* monoclinic double perovskite strontium cobalt tungstate: r2SCAN+U and HSE06 static ε_r 20.6 [experiment: Sr(Co0.5W0.5)O3 (alloy, I4/m): static permittivity 21 (ceramic, microwave frequency)]
* K2ZnBr4 [P21]: r2SCAN and r2SCAN+rVV10 static ε_r 6.2
* Ca2MgTeO6 [C2/m]: r²SCAN static ε_r 15.9
* Li2SnTeO6 [Pnn2]: r²SCAN static ε_r 13.0